DFT results

With DFT (LDA), we obtain for the (10-11) face of Au4In2Sb (R-3m, No. 166) (9.3 Å slab) (remark: doubtful: it includes the strain energy of another functional's geometry) a surface energy γ of 0.62 J/m^2.